Computed values

transition-state theory on HSE06-D3(BJ)//r²SCAN+rVV10 gives the etch step (*Si)SiHF2 → *SiH + SiF2(g) (SiF2 leaving) on Si(111) with every top Si atom bearing a single H (1.15 nm² surface cell) (remark: r2SCAN+rVV10 missed its lab check on barriers) a log10 of the rate constant of the barrier-crossing step at 25 °C, with k in s⁻¹ of -25.2, a log10 of the rate constant of the barrier-crossing step at 250 °C, with k in s⁻¹ of -8.8 and a log10 of the rate constant of the barrier-crossing step at 600 °C, with k in s⁻¹ of -0.1.